First-principles data

Within transition-state theory on r²SCAN+rVV10 with PBEsol's prefactor, a single Pt atom adsorbed at the B step edge (triangular microfacet) of Rh(111) (remark: this method missed its lab check on barriers; the slab's magnetism may be an artefact) is found to have a rate per path of descending the step by a hop (25 °C) of 1600 s⁻¹, a rate per path of descending the step by a hop (100 °C) of 98000 s⁻¹, a rate per path of descending the step by a hop (250 °C) of 1.1e+07 s⁻¹ and a rate per path of descending the step by a hop (400 °C) of 1.5e+08 s⁻¹.
a single Sb atom adsorbed at the B step edge (triangular microfacet) of Pt(111) was studied in transition-state theory on r²SCAN+rVV10 with PBEsol's prefactor (remark: this method missed its lab check on barriers; the slab's magnetism may be an artefact), where its rate per path of descending the step by a hop (25 °C) equals 29 s⁻¹, its rate per path of descending the step by a hop (100 °C) equals 4400 s⁻¹, its rate per path of descending the step by a hop (250 °C) equals 1.4e+06 s⁻¹ and its rate per path of descending the step by a hop (400 °C) equals 3.3e+07 s⁻¹.